First-principles data

| Compound | Symmetry | System | Functional | Formation energy [eV/atom] |
|---|---|---|---|---|
| Ca$_{32}$ZrTi$_{7}$N$_{32}$ | No. 1 | - | r²SCANh | -1.3 |
| Lu$_{7}$Ru$_{2}$S$_{2}$ | No. 44 | - | r2SCAN | -1.0 |
| Zr$_{2}$PSe$_{2}$ | No. 186 | - | vdW-DF-cx | -1.4 |
| ScHf$_{3}$ | No. 194 | spin polarisation off | r2SCAN | 0.0 |